First-principles data

HSE06 hybrid DFT predicts that a pair made of a nitrogen substitutional on oxygen and a germanium substitutional on lanthanum in A-La2O3 (charge +1, spin 1/2, on the O site with 4 La at a mean 2.39 Å, about C1 symmetry, nucleus: La with 6 O at 2.36 to 2.69 Å and 1 N at 2.73 Å, 2.73 Å from the atom with the most spin) (remark: this charge is never the stable one) has a net spin on the atom (in its Voronoi cell) of 0.015 electrons, a net s spin on the atom (in its PAW sphere) of 0.001 electrons, a net p spin on the atom (in its PAW sphere) of 0.006 electrons, a net d spin on the atom (in its PAW sphere) of 0.003 electrons and a net f spin on the atom (in its PAW sphere) of 0.002 electrons.
rev-vdW-DF2 gives SiH4(ads) → SiH3(ads) + H(ads) on Si-terminated NiSi2(111), CH2CHCH2-precovered at 5.2 nm⁻² (slab area 1.15 × 10⁻¹⁴ cm² per cell) (remark: this method missed its lab check on clean surfaces' barriers; the layer has a lower arrangement that the search missed; the surface itself rearranges; the search may have missed a lower arrangement of the layer) an energy of the transition state relative to the gas-phase reactant of 1.17 eV.